Within r²SCAN molecular dynamics, the recoil ejection of Cu from the surface of bare Cu(100) surface (25° off-normal (outward) kick at a random open azimuth to the topmost Cu with 8 Cu-Cu bonds to the surface, 6.872 eV, one trajectory, 1.01 nm² cell, 0 K) (remark: may be off, as the trajectory didn't conserve energy well) is found to have a F_restoring on Cu at t = 12.98 fs of 1.13 eV/Å, a F_restoring on Cu at t = 25.57 fs of 1.24 eV/Å, a F_restoring on Cu at t = 38.93 fs of 1.45 eV/Å, a F_restoring on Cu at t = 55.57 fs of 1.53 eV/Å, a F_restoring on Cu at t = 73.52 fs of 1.58 eV/Å and a F_restoring on Cu at t = 92.99 fs of 1.39 eV/Å.